Simulation summary

1. La3TaV2O12 (C2/c): r2SCAN meta-GGA shear modulus G 34 GPa, modulus of elasticity in tension 94 GPa